Computed values

[r2SCAN meta-GGA] interlayer of fluorine (8 atoms/nm²) sandwiched between Si-terminated (111) surfaces of fluorite-structure NiSi2, from the lower lead upward, close-packed rows aligned, the leads mutually twinned (remark: an idealized interface; a lower structure may exist): ⟨q_Bader⟩ of interlayer F = -0.89 e, shortest fluorine-silicon distance = 1.59 Å, shortest fluorine-nickel distance = 2.95 Å
[r2SCAN meta-GGA] F-decorated interface (7.3 F/nm²) between two C49 ZrSi2(001) crystals, bottom-up layer sequence, 0° between close-packed rows (remark: an idealized interface; a lower structure may exist): ⟨q_Bader⟩ of interlayer F = -0.81 e, shortest fluorine-silicon distance = 3.06 Å, shortest fluorine-zirconium distance = 2.13 Å
[r2SCAN meta-GGA] bcc W(001)/F/bcc W(001) junction with 8.3 F atoms per nm², bottom-up layer sequence, 0° between close-packed rows (remark: an idealized interface): ⟨q_Bader⟩ of interlayer F = -0.74 e, shortest fluorine-tungsten distance = 2.02 Å